According to GFN1-xTB (tight binding), tetragonal CuTi4Se8 [I-4m2] has a DOS within ~0.4 eV of EF of 1.949 states/eV per atom.
According to PET-OMat-S (machine-learned potential), orthorhombic NiPd6Cr2 [Fmmm] (remark: not the ground state; without LO-TO splitting) has a highest optical phonon frequency at Γ of 250 cm⁻¹.
At the r2SCAN+D3(BJ) level, rhombohedral Ga3RuMg2 [R-3m] shows a DOS within ~0.4 eV of EF of 0.370 states/eV per atom.
According to DFT-r2SCAN, Sc4Ru3Pd [P4/mmm] has a DOS within ~0.4 eV of EF of 0.534 states/eV per atom.